First-principles data

## IrRh2Ni2Al5 (space group R3m), Si substituting for Al (next to 1 Ir, 1 Ni and 6 Rh), 5% Si
OFR2 results
density of states N(E) averaged over approximately EF ± 0.4 eV: 0.403 states/eV per atom

## monoclinic Hf₂Ta₅NbC₆ (space group Cm, #8), close pair
HSE06 results
density of states N(E) averaged over approximately EF ± 0.4 eV: 0.326 states/eV per atom

## hexagonal ScNbC₂ (space group P6₃/mmc, #194)
HSE06 results
density of states N(E) averaged over approximately EF ± 0.4 eV: 0.190 states/eV per atom

## rhombohedral Y₈P₃Se₄S (space group R3̄m, #166)
optB88-vdW results
density of states N(E) averaged over approximately EF ± 0.4 eV: 0.357 states/eV per atom

## tetragonal CaAu₂GaAl (space group P4/nmm, #129), v_Au[0] center (4-fold site), 30-atom cell
HSE06 results
density of states N(E) averaged over approximately EF ± 0.4 eV: 0.363 states/eV per atom

## tetragonal La₃Sn₄Bi (space group I4/mcm, #140), v_Bi[0] center, 32-atom cell
LDA results
density of states N(E) averaged over approximately EF ± 0.4 eV: 0.567 states/eV per atom

## rocksalt hafnium carbide (space group Fm3̄m, #225), Re_Hf center, 1 in 16
optB88-vdW results
density of states N(E) averaged over approximately EF ± 0.4 eV: 0.271 states/eV per atom

## orthorhombic AuAgCu₂ (space group Pmmm, #47)
r²SCAN results
density of states N(E) averaged over approximately EF ± 0.4 eV: 0.261 states/eV per atom

## tetragonal SrRhCoSi₂ (space group I4̄m2, #119), Sn_Si center, 1 in 10
PBEsol results
density of states N(E) averaged over approximately EF ± 0.4 eV: 0.465 states/eV per atom

## delta-Pd₂Al₃ (space group P3̄m1, #164), Nb_Pd center, 1 in 18
r²SCAN results
density of states N(E) averaged over approximately EF ± 0.4 eV: 0.306 states/eV per atom

## cubic MgIrRhAl (space group F4̄3m, #216), v_Mg[0] center, 32-atom cell
HSE12s results
density of states N(E) averaged over approximately EF ± 0.4 eV: 0.288 states/eV per atom

## hexagonal Mg₃RhPd₂Ga₃ (space group P6̄2m, #189), Ca_Mg center, 1 in 9
TM results
density of states N(E) averaged over approximately EF ± 0.4 eV: 0.366 states/eV per atom